First-principles data

Li3N [No. 191], +2% equibiaxial strain in (0001) / PBEsol / energy relative to the unstrained cell 3.943 meV/atom / mean in-plane stress, positive in tension 2.845 GPa
ordered Ta0.75Nb0.25NO [No. 8], +3% biaxial strain parallel to (001), zero out-of-plane strain / vdW-DF-C09 / energy relative to the unstrained cell 38.73 meV/atom / mean in-plane stress, positive in tension 14.31 GPa
Sn2NBr, two-dimensional structure, uniaxial ΔL/L0 = +0.8% along the in-plane direction orthogonal to a shortest lattice vector / PET-OMAD-S+D3(BJ) (machine-learned potential) / energy relative to the unstrained cell 0.250 meV/atom / uniaxial stress, positive in tension 0.438 N/m
phoenicochroite (CrPb2O5), +1.6% [100] uniaxial strain / r2SCAN / energy relative to the unstrained cell 0.894 meV/atom / uniaxial stress, positive in tension 1.103 GPa
ordered Mg0.2Zn0.8S [No. 160], +3% biaxial strain parallel to (0001), zero out-of-plane strain / PET-OMat-S (machine-learned potential) / energy relative to the unstrained cell 17.06 meV/atom / mean in-plane stress, positive in tension 4.108 GPa
SnS2, two-dimensional structure, biaxial in-plane strain ε = +0.75% / PET-OMat-S+D3(BJ) (machine-learned potential) / energy relative to the unstrained cell 1.200 meV/atom / mean in-plane stress, positive in tension 0.653 N/m
TaNbO5 [No. 12], -1.2% [010] uniaxial strain / SevenNet-l3i5+D3(BJ) (machine-learned potential) / energy relative to the unstrained cell 3.021 meV/atom / uniaxial stress, positive in tension -4.864 GPa
ordered AlP0.2As0.4Sb0.4 [No. 8], +2.4% [001] uniaxial strain / PET-MAD-S 1.6 (machine-learned potential) / energy relative to the unstrained cell 4.930 meV/atom / uniaxial stress, positive in tension 2.669 GPa
ordered NbS1.5Se0.5, two-dimensional structure, biaxial in-plane strain ε = +4.8% / MACE-MPA-0 (machine-learned potential) / energy relative to the unstrained cell 47.28 meV/atom / mean in-plane stress, positive in tension 4.635 N/m
CaHfNi2C2 [P-4m2], -3% biaxial strain in the (001) plane, other dimensions held / PET-OMat-S (machine-learned potential) / energy relative to the unstrained cell 33.33 meV/atom / mean in-plane stress, positive in tension -12.97 GPa
Ga2AlN3 [R3], -1.2% biaxial strain in the (0001) plane / PET-OMat-S (machine-learned potential) / energy relative to the unstrained cell 4.306 meV/atom / mean in-plane stress, positive in tension -5.227 GPa
YInF6 [No. 123], +1.5% equibiaxial strain in (110) / LDA / energy relative to the unstrained cell 2.925 meV/atom / mean in-plane stress, positive in tension 1.970 GPa
ordered In0.25Ga0.25Al0.5As0.25P0.5Sb0.25 [No. 6], [001]–[010] shear strain: +0.75% / PET-MAD-S 1.6 (machine-learned potential) / energy relative to the unstrained cell 0.094 meV/atom / shear stress 0.176 GPa
TiV4Si3 [No. 140], +2.4% biaxial strain parallel to (001), zero out-of-plane strain / LDA / energy relative to the unstrained cell 22.18 meV/atom / mean in-plane stress, positive in tension 11.07 GPa
ordered Hf0.25Zr0.25Ti0.5Se2 [No. 25], -1% equibiaxial strain in (001) / PBEsol / energy relative to the unstrained cell 3.105 meV/atom / mean in-plane stress, positive in tension -2.135 GPa
ordered Hf0.5Zr0.5O2 [No. 59], -0.75% equibiaxial strain in (001) / PET-OMAD-S (machine-learned potential) / energy relative to the unstrained cell 2.154 meV/atom / mean in-plane stress, positive in tension -4.244 GPa